Computed values

Compound; Space group; Functional; Remark; Hole conductivity effective mass (directional harmonic mean) [m_0]
SrPbAlNbO6; F-43m; MS-B86bl; doubtful; 1.421